Simulation summary

At the HSE06 hybrid DFT level, CsLiPt (P63/mmc) shows a computed bandgap of 1.0 eV.

According to HSE06 hybrid DFT, ZnBe2MoN4 (P21) has a computed bandgap of 3.3 eV.

At the r2SCAN meta-GGA level, antiperovskite K3OCl shows a mass density of 2.07 g/cc, a formation energy ΔE_cp relative to the most competing phases of 33 meV per atom and an atomization energy per atom of 2.90 eV atom⁻¹.

According to r2SCAN meta-GGA, Li2NiN (P6/mmm) has a maximum local moment m_max of 0.53 Bohr magnetons, a saturation magnetic polarisation J_s of 0.00 T, an absolute spin polarisation at the Fermi level of 0.0 % and an energy of the lowest non-ferromagnetic order relative to the ferromagnetic state of -33.8 meV per magnetic atom.

According to r2SCAN meta-GGA, Li2Ni3MnO8 (R-3m) has a volume of 9 A^3/atom.

According to GGA-PBE, PbI2 (Cmmm) has a ΔE_f of -0.6 eV atom⁻¹. When PbI2 (CdI2 type, P-3m1) is measured, the formation enthalpy is -41.85 kcal/mol (298 K).

According to r2SCAN linear response, mean field, PbCuO2 (Imma) (transition: Néel) has a mean-field Néel temperature T_N from linear-response theory of 206 K.

According to r2SCAN meta-GGA, RbTlF2 (Fd-3m) has a volume of 22 A^3/atom.

According to r2SCAN meta-GGA, LiCaAs (P63/mmc) has a net spin moment of 0.0 μB/atom.

According to DD-r2SCANH with spin-orbit coupling, SrCa2(O2)3 (P63/mmc) has a computed bandgap of 7.0 eV.

At the r2SCAN+rVV10 level, Tl2Ag3InTe4 (P-3m1) shows a net spin moment of 0.0 μB/atom.

At the HSE06 hybrid DFT level, Cs4MgBi2 (R-3m) shows a computed smallest direct gap of 1.07 eV.